Crystal & Symmetry & Method & Result \\
\hline
KTa$_{2}$Nb$_{2}$O$_{6}$ & P4/mmm & r2SCAN & magnetic moment 0.00 μB per atom \\
Ni$_{7}$AsP$_{2}$ & Cc & r2SCAN & computed band gap 0.00 eV \\
Pb$_{5}$Ti$_{5}$O$_{14}$ & P1 & r2SCAN+U+rVV10 & bulk modulus 96 GPa \\
LaPt$_{3}$Al$_{2}$ & P6/mmm & r2SCAN & magnetic moment 0.00 μB per atom \\